First-principles data

1. O on Ta(110) under +2% strain: the mean of r²SCAN and BEEF-vdW adsorption energy E_ads of O at 1/4 monolayer -5.13 eV, adsorbate-induced work function change at 1/4 ML -0.38 eV, ΔE_swap of the top two layers with O adsorbed 0.00 eV atom⁻¹
2. Mo Σ5(100) twist boundary (model 2): r²SCAN grain boundary energy 2.58 J m⁻², GB expansion e_GB 0.325 angstrom
3. oxygen on Be(0001) at -4.9% strain: the mean of r²SCAN and BEEF-vdW (remark: the structure didn't stay intact) adsorption energy E_ads of O at 1/4 monolayer -3.51 eV, adsorption energy of oxygen on increasing the coverage from 1/4 to 1/2 ML -2.71 eV, differential E_ad of O (θ from 1/2 to 1 ML) 0.495 eV, ν(O–surface) at 1/4 ML coverage 553 cm-1, ΔE_swap of the top two layers with O adsorbed 0.00 eV atom⁻¹
4. O adsorbed on monolayer Tc on Ru(0001) under +4% strain: PET-MAD (a learned potential) adsorption energy E_ads of O at 1/4 monolayer -4.72 eV, adsorption energy of oxygen on increasing the coverage from 1/4 to 1/2 ML -4.43 eV, differential E_ad of O (θ from 1/2 to 1 ML) -4.09 eV, ν(O–surface) at 1/4 ML coverage 511 cm-1
5. As_Si at the a-Ti0.50Si0.50/Si contact (plane 2, site 1, 4 Si neighbours, sample 15): a tunnelling model on HSE06+SOC log10(ρc [Ω·cm²]) -9.21
6. oxygen on a monolayer of Os on W(110) at -2% strain: PET-MAD (a learned potential) adsorption energy E_ads of O at 1/4 monolayer -3.76 eV, adsorption energy of oxygen on increasing the coverage from 1/4 to 1/2 ML -3.12 eV, differential E_ad of O (θ from 1/2 to 1 ML) -2.66 eV, ν(O–surface) at 1/4 ML coverage 487 cm-1
7. S diffusion via the O–Si⁴⁺–S_O path in a-SiO2 (model A, around site 79, ∠Si–O–Si = 137° and 138°): HSE E_form vs. the atom in crystalline Si 0.792 eV, reaction energy of the hop -1.61 eV, hopping barrier 1.11 eV
8. O2 on Nb(110) in the presence of 3/4 ML of O adatoms: PET-MAD (a learned potential) O2 dissociation barrier 0.00 eV, adsorption energy of dissociatively adsorbed O2 -10.1 eV
9. As migration along the O-Si⁴⁺-O path at a rough Si(001)/SiO2 interface (around site 24, Si-O-Si angles 145° and 131°): PET-MAD (a learned potential) E_form vs. the atom in crystalline Si 4.63 eV, reaction energy of the hop -0.420 eV
10. S substituting for Si in the film (site 1, 2 Ti and 2 Si neighbors) of the amorphous Ti0.50Si0.50/Si contact (wide sample 9): a tunnelling model on HSE06+SOC log10(ρc [Ω·cm²]) -9.12
11. substitutional In on Si site 4 (1 Ti and 4 Si neighbors) in layer 3 of the a-Ti0.50Si0.50/Si interface (sample 1): r²SCAN (VASP, relaxed, spin orbit: False) impurity segregation energy from the bulk -1.46 eV, change in electron Schottky barrier height 0.311 eV, dopant-induced volume change 9.28 Å3
12. Na atom diffusing along Si⁰–Si²⁺–O at the interface of SiO2 with (001)-oriented Si (model A, entry no. 10, Si–Si length 2.37 Å, Si–O–Si angle 138°): PET-MAD (a learned potential) E_form vs. the atom in crystalline Si -1.18 eV, hopping barrier 0.333 eV
13. oxygen on a monolayer of Pt on Au(111) at +2% strain: r²SCAN (our DFT code) (remark: may be unconverged) adsorbate-induced work function change at 1/4 ML -0.03 eV
14. Σ11(332) Mo grain boundary with C segregated to interstitial site 1: LDA (SIESTA, on a learned potential's structure, single-ζ) grain boundary specific resistivity 0.8724 fΩ m²
15. substitutional As on Si site 1 (1 Ge and 3 Si neighbors) in layer 4 of the a-Ti0.33(Si,Ge)0.67/Si0.5Ge0.5 interface (sample 4): r²SCAN (VASP, relaxed) impurity segregation energy from the bulk -0.242 eV, change in electron Schottky barrier height -0.562 eV, dopant-induced volume change 3.40 Å3
16. Sn_Si at the a-Ni0.50Si0.50/Si contact (plane 4, site 1, 4 Si neighbours, sample 2): HSE06+SOC impurity segregation energy from the bulk 0.265 eV, change in electron Schottky barrier height -0.0616 eV
17. Ga for Si in plane 4 (site 1, with 1 Ge and 3 Si as neighbours) at a contact of amorphous Ti0.33(Si,Ge)0.67 on Si0.5Ge0.5, sample 2: a tunnelling model on r²SCAN (VASP, unrelaxed) log10(ρc [Ω·cm²]) -9.45
18. O atom jumping along Si(0)–Si(III)–O in Si(111)/SiO2 interface model E (entry 33, d(Si–Si) = 2.43 Å, ∠Si–O–Si = 131°): r²SCAN (CP2K, on a learned potential's structure) reaction energy of the hop 6.50 eV, hopping barrier 6.66 eV
19. S for Ge in plane 2 (site 5, with 4 Si as neighbours) at a contact of amorphous Ti0.50(Si,Ge)0.50 on Si0.5Ge0.5, wide sample 1: r²SCAN (VASP, relaxed) impurity segregation energy from the bulk -1.71 eV, change in electron Schottky barrier height -0.240 eV, dopant-induced volume change 11.0 Å3
20. Si hopping along O-Si⁴⁺-O at a Si(001)/SiO2 interface, model A (around 18: Si-O-Si 144° and 154°) at -5.0% strain: PET-MAD (a learned potential) E_form vs. the atom in crystalline Si 3.73 eV, reaction energy of the hop 0.664 eV
21. B–O co-doped Σ13(510) boundary of tungsten (B in interstice 1, O in interstice 2): PET-MAD (a learned potential) E_seg per defect -3.24 eV, grain boundary energy -1.83 J m⁻², GB expansion e_GB 0.542 angstrom
22. (10-14) grain boundary in Ru, second form, with C in hole 1 and C in hole 3 and S for its tight atom: PET-MAD (a learned potential) E_seg per defect -1.01 eV, grain boundary energy -0.155 J m⁻², GB expansion e_GB 0.791 angstrom
23. Ir Σ11(113) grain boundary with H at interstitial sites 1 and 2, O substituted at the loose site and Si substituted at the tight site (2-fold supercell): PET-MAD (a learned potential, grain ang: 16, relaxed ang: 11) E_seg per defect -0.463 eV, grain boundary energy -0.749 J m⁻², GB expansion e_GB 1.55 angstrom
24. a Σ19(331) grain boundary in Rh: PET-MAD (a learned potential) grain boundary energy 1.21 J m⁻², GB expansion e_GB 0.267 angstrom
25. oxygen on a monolayer of Tc on Ir on Re(0001) at +6% strain: r²SCAN (VASP) adsorption energy E_ads of O at 1/4 monolayer -4.10 eV, adsorption energy of oxygen on increasing the coverage from 1/4 to 1/2 ML -3.80 eV, differential E_ad of O (θ from 1/2 to 1 ML) -3.27 eV, ν(O–surface) at 1/4 ML coverage 455 cm-1
26. P_Ge on the film side of the a-Ti0.50(Si,Ge)0.50/Si0.5Ge0.5 contact (sample 4, site 6, neighbors: 7 Ti + 1 Ge + 1 Si): HSE06+SOC impurity segregation energy from the bulk -1.40 eV, change in electron Schottky barrier height 0.0676 eV
27. (202̄1) grain boundary in Ru with O at interstitial site 1, H at interstitial site 3 and substitutional Cl at the expanded site: r²SCAN E_seg per defect -1.37 eV, GB expansion e_GB 1.18 angstrom, grain boundary specific resistivity 1.099 fΩ m²
28. single molecule of H2FSi-OSiF3: OrbMol (a learned potential, on PBE0 structures) Si–O bond dissociation energy 6.224 eV, energy of reaction with the CF radical -0.909 eV
29. oxygen on a monolayer of Ir on Ru(0001) at -3% strain: r²SCAN (VASP, free layers: 2, k points: 12, layers: 4, spin orbit: False) adsorption energy E_ads of O at 1/4 monolayer -1.42 eV, adsorption energy of oxygen on increasing the coverage from 1/4 to 1/2 ML -0.889 eV, adsorbate-induced work function change at 1/4 ML 0.35 eV, ν(O–surface) at 1/4 ML coverage 531 cm-1
30. O on Tl(0001) under +1% strain: PET-MAD (a learned potential) adsorption energy E_ads of O at 1/4 monolayer -2.49 eV, adsorption energy of oxygen on increasing the coverage from 1/4 to 1/2 ML -2.70 eV, differential E_ad of O (θ from 1/2 to 1 ML) -1.13 eV, ν(O–surface) at 1/4 ML coverage 169 cm-1
31. oxygen adsorbed on Th(111): r²SCAN (VASP) adsorption energy E_ads of O at 1/4 monolayer -5.62 eV, adsorption energy of oxygen on increasing the coverage from 1/4 to 1/2 ML -5.63 eV, differential E_ad of O (θ from 1/2 to 1 ML) -5.54 eV, ν(O–surface) at 1/4 ML coverage 346 cm-1
32. tin interstitial at site 2 (2 Ti and 6 Si neighbours) in an amorphous Ti0.33Si0.67 contact layer on silicon (sample 3): HSE06+SOC (our DFT code) impurity segregation energy from the bulk 0.668 eV, change in electron Schottky barrier height -0.117 eV